Calculated properties

When Ta23TiAl6C18 (space group P31m) is calculated with MS-B86bl, the density of states within about 0.4 eV of the Fermi level is 0.291 states/eV per atom.
We ran PBEsol on MgHfCuZn (space group F-43m) (remark: doubtful) and found that its density of states within about 0.4 eV of the Fermi level is 0.370 states/eV per atom.
When a Hg-for-In substitution (HgIn) in Nb3In (space group Pm-3n, no. 223) (substitution level 1/8) is calculated with PBEsol, the density of states within about 0.4 eV of the Fermi level is 1.291 states/eV per atom.
We ran PBEsol on a Br-for-B substitution (BrB) (3-fold site) in Ti3B4 (space group Immm, no. 71) (25% Br doping) and found that its density of states within about 0.4 eV of the Fermi level is 0.403 states/eV per atom.